Simulation summary

1. clean (0001) surface of ruthenium, surface Ru atom (bonded to 9 Ru, and to O of the adsorbate; level with the adsorbate-free surface's top heavy atom) beside intact adsorbed H2O, 0.99 nm⁻² coverage: r²SCAN+rVV10 minimum Ru–Ru bond length 2.59 Å, upper end of the Ru–Ru bond-length range 2.72 Å, Ru(surface)-O(adsorbate) bond distance 2.26 Å